DFT results

We ran r2SCAN+rVV10 on monoclinic (P21/c) HfO2 with Y on 12.5% of the cation sites and Nb on 12.5% of the cation sites (stress-free, one quasi-random Hf24Y4Nb4O64 cell) and found that its average dynamical charge of Y, Born (transverse) is 3.93 e, its average dynamical charge of Hf, Born (transverse) is 5.20 e, its average dynamical charge of Nb, Born (transverse) is 6.18 e and its average dynamical charge of O, Born (transverse) is -2.58 e.